According to r2SCAN+D3(BJ)+SOC, a Hf<sub>2</sub>NbMoC<sub>4</sub>(11-20) slab [R3m, #160] (6.4 Å film) has an electronic DOS in a window of about ±0.2 eV centered on the Fermi energy of 0.409 states/eV per atom.